Calculated properties

With optB88-vdW//rev-vdW-DF2, we obtain for Ru(PF3)5(g) = Ru(s) + 5 PF3(g) (remark: this method missed its lab check, putting depositions too far uphill) a reaction energy (electronic) of 2.31 eV, a thermodynamic driving force as ΔG of reaction at 200 °C, each gas at 1 bar of -1.15 eV, a thermodynamic driving force as ΔG of reaction at 300 °C, each gas at 1 bar of -1.80 eV and a thermodynamic driving force as ΔG of reaction at 400 °C, each gas at 1 bar of -2.43 eV.
Calculations on the reaction Mo(CH2CHCH2)4(g) + 12 O2(g) → Mo(s) + 12 CO2(g) + 10 H2(g) with r²SCAN+rVV10//rev-vdW-DF2 (remark: this method missed its lab check, putting depositions too far uphill) yield a reaction energy (electronic) of -46.57 eV, a thermodynamic driving force as ΔG of reaction at 200 °C, each gas at 1 bar of -53.14 eV, a thermodynamic driving force as ΔG of reaction at 300 °C, each gas at 1 bar of -54.20 eV and a thermodynamic driving force as ΔG of reaction at 400 °C, each gas at 1 bar of -55.29 eV.
With r²SCAN+rVV10//rev-vdW-DF2, we obtain for the reaction Rh(acac)(CO)2(g) + 3/4 chd(g) → Rh(s) + 5/4 C6H6(g) + 4 CO(g) + 11/4 H2(g) (acac: acetylacetonate, chd: 1,3-cyclohexadiene) (remark: this method missed its lab check, putting depositions too far uphill) a reaction energy (electronic) of 4.84 eV, a thermodynamic driving force as ΔG of reaction at 200 °C, each gas at 1 bar of 0.00 eV, a thermodynamic driving force as ΔG of reaction at 300 °C, each gas at 1 bar of -0.83 eV and a thermodynamic driving force as ΔG of reaction at 400 °C, each gas at 1 bar of -1.67 eV.
Calculations on the reaction IrCp(CO)2(g) + 5 NH3(g) → Ir(s) + 5 HCN(g) + 2 CO(g) + 15/2 H2(g) with optB88-vdW//rev-vdW-DF2 (remark: this method missed its lab check, putting depositions too far uphill) yield a reaction energy (electronic) of 10.62 eV, a thermodynamic driving force as ΔG of reaction at 200 °C, each gas at 1 bar of 3.29 eV, a thermodynamic driving force as ΔG of reaction at 300 °C, each gas at 1 bar of 2.14 eV and a thermodynamic driving force as ΔG of reaction at 400 °C, each gas at 1 bar of 0.98 eV.